Calculated properties

formula, space group, system, functional, result
Cd4ZnSe4Te, Cm, "neutral vacancy on the Se sublattice (site 4 of 4), supercell size: 30 atoms, reference: pure elements", PET-OMat-S+D3(BJ) (machine-learned potential), formation energy E_f 2.80 eV
Ti, Fm-3m, "(111) surface, 9.5 Å film", DFT (PBE), average nearest-neighbor distance ⟨dNN⟩ 2.769 Å; film thickness measured between the outermost atomic centers 6.880 Å; shortest interatomic contact 2.769 Å